crystal & space group & case & method & remark & result \\
\hline
NO on Co(0001) & - & - & detailed balance with unit sticking on RPBE//rev-vdW-DF2 & the same calculation in rev-vdW-DF2 missed its lab check on binding energies & log10 of the thermal desorption rate constant k$_{des}$ in s⁻¹ at 200 °C -3.1; log10 of the thermal desorption rate constant k$_{des}$ in s⁻¹ at 300 °C 0.3; log10 of the thermal desorption rate constant k$_{des}$ in s⁻¹ at 400 °C 2.7 \\
single adatom of Mo on Cu(100) with one quarter of its top-layer sites taken by Co & - & - & transition-state theory on PBEsol & not checked against measurements; a lower route may have been missed; functionals disagree on its spin; the added element's arrangement is assumed & surface-diffusion hop rate per path, lowest-barrier direction, 25 °C 2.7e-16 s⁻¹; surface-diffusion hop rate per path, lowest-barrier direction, 100 °C 1.4e-10 s⁻¹; surface-diffusion hop rate per path, lowest-barrier direction, 250 °C 0.00043 s⁻¹; surface-diffusion hop rate per path, lowest-barrier direction, 400 °C 1.7 s⁻¹ \\
Cu segregated at the fcc Rh Σ5 (310)[001] symmetric tilt GB & - & substitutional at Rh site, 4.38 solute atoms/nm² & PBEsol + Landauer transport & the same calculation in r2SCAN missed its lab check on pure metals' clean boundaries; may not be converged & RA_doped − RA_clean 0.055 fΩ m²; ASR (area-specific resistance) 0.599 fΩ m²; mean electron reflection probability 58.5 %; Landauer conductance divided by cross-sectional area 0.9766 ×10¹⁵ S/m² \\
unsupported (112) nanosheet comprising 8 cationic layers of t-Hf$_{0.5}$Zr$_{0.5}$O$_2$ (P42/nmc) & - & pristine surface, alternating planes of hafnium and zirconium, indexed using lattice parameters 3.6, 3.6 and 5.2 Å & LDA on r2SCAN+rVV10 geometries & not checked against measurements & parent bulk phase energy with the monoclinic (P21/c) bulk set to zero 84.7 meV per cation \\
an isolated pair of neutral Rh and Pt atoms & - & lowest electronic state found & scalar-relativistic r2SCAN & - & energy separation of the two lowest-lying electronic configurations found at an internuclear distance of 1.1 Å 0.93 eV; energy separation of the two lowest-lying electronic configurations found at an internuclear distance of 1.2 Å 0.45 eV; energy separation of the two lowest-lying electronic configurations found at an internuclear distance of 1.3 Å 0.16 eV; energy separation of the two lowest-lying electronic configurations found at an internuclear distance of 1.4 Å 0.82 eV; energy separation of the two lowest-lying electronic configurations found at an internuclear distance of 1.6 Å 0.94 eV; energy separation of the two lowest-lying electronic configurations found at an internuclear distance of 1.8 Å 0.57 eV \\
unsupported (101) nanosheet comprising 2 cationic layers of t-ZrO$_2$ (P42/nmc) & - & Miller indices referred to a 3.6 × 3.6 × 5.2 Å cell, 4 H$_2$O adsorbed per 45 Å² surface cell on each side & PBEsol on r2SCAN+rVV10 geometries & the same calculation in r2SCAN+rVV10 missed its lab check & E$_{surf}$ (mean of both faces, relative to the crystal and free H2O at 0 K) -0.36 J/m^2; binding energy per adsorbed H$_2$O relative to the pristine film (negative for favorable binding) -1.066 eV \\
beta-Ga2O3 & C2/m & C on O's site next to Cl on O's site, charge +1, on the O site with 3 Ga at 1.84 to 1.94 Å, atom: Cl with 3 Ga at 2.27 to 2.42 Å and 5 O at 2.84 to 2.92 Å, part of the defect & HSE06 ΔSCF on r2SCAN geometries & such values missed their lab check, which had only other elements & Cl 2p core-level binding energy shift relative to substitutional Cl on the O site in charge state +1 -0.11 eV \\
gas-phase ion-pair formation e⁻ + SnMe(vinyl) → SnMe⁺ + C2H3⁻ + e⁻ & - & - & B2GP-PLYP-D3(BJ)//ωB97X-D3(BJ) & not checked against measurements & 0 K thermochemical limit for the reaction 8.94 eV \\